Simulation summary

Q: What does r2SCAN give for Mn5Fe5Si6 in Amm2?
A: The net moment is 1.52 μB per atom.

Task: estimate the r2SCAN result for Ca$_6$Cu$_5$PS$_7$ in P6$_3$/mmc.
Answer: net moment 0.00 μB per atom

Q: What does r2SCAN give for MoMnC in Fdd2?
A: The net moment is 0.00 μB per atom.

Task: estimate the r2SCAN result for GeIrO$_3$ in Pmma (remark: the magnetic order is undecided).
Answer: net moment 0.00 μB per atom

Q: What does r2SCAN give for MgSnP$_2$ in Pna2$_1$?
A: The net moment is 0.00 μB per atom.

Q: What does r2SCAN give for Zr$_2$CrSi$_2$ in P4/mbm?
A: The net moment is 0.00 μB per atom.

Q: What does r2SCAN give for ScNi$_4$Si$_3$ in P2$_1$/m?
A: The net moment is 0.00 μB per atom.

Task: estimate the r2SCAN result for PtTi$_4$N$_3$ in P6$_3$/mmc.
Answer: net moment 0.00 μB per atom

Task: estimate the r²SCAN+U+rVV10 result for (H$_3$O)Fe$_2$O(AsF$_6$)$_4$F in Pm.
Answer: net moment 0.00 μB per atom

Task: estimate the r2SCAN result for Na$_3$FeN$_2$ in Ia$\bar{3}$.
Answer: net moment 0.00 μB per atom

Task: estimate the r2SCAN result for Cu5RuO4 in C2/m (remark: the magnetic order is undecided).
Answer: net moment 0.00 μB per atom

Task: estimate the r²SCAN+rVV10 result for Cr2SnSe5 in Pnna.
Answer: net moment 0.00 μB per atom

Q: What does r²SCAN+rVV10 give for AuP$_2$ in C2/c?
A: The net moment is 0.00 μB per atom.

Task: estimate the HSE06 result for AuHfTiO$_5$ in P$\bar{1}$.
Answer: net moment 0.00 μB per atom

Q: What does r2SCAN give for NbMn$_4$P$_2$ in P4$_2$/mnm?
A: The net moment is 0.00 μB per atom.

Task: estimate the r2SCAN result for TiCr4B10 in P-6m2.
Answer: net moment 0.00 μB per atom